| Crystal | Case | Theory | Remark | Activation barrier from the adsorbed reactant [eV] | Energy of the transition state relative to the gas-phase reactant [eV] |
|---|---|---|---|---|---|
| reaction Ni(acac)2* → Ni(acac)* + acac* on Al/Ni-terminated NiAl(110) precovered with 7.3 CH3 per nm² | 1.64 nm² cell, acac: acetylacetonate | optB88-vdW//rev-vdW-DF2 | the same calculation in rev-vdW-DF2 missed its lab check on clean surfaces' barriers; the layer rearranges into a higher form than its reference, and a lower one may exist; getting through the layer probably has a higher barrier; DFT didn't follow the whole path | 0.30 | -0.83 |